Computed values

We ran r2SCAN+rVV10 on tetragonal (P42/nmc) Hf₀.₅Zr₀.₅O₂:Gd with Gd at a cation-site fraction of 6.25% and compensating V_O at an O-site fraction of 1.56% (clamped to the polar phase's (111) plane at +2% biaxial strain, in its own lowest orientation, one quasi-random Hf15Zr15Gd2O63 cell) (remark: the tetragonal cell is distorted, and is tetragonal only on average) and found that its mean Z* of Gd is 4.03 e, its mean Z* of Hf is 5.16 e, its mean Z* of Zr is 5.34 e and its mean Z* of O is -2.63 e.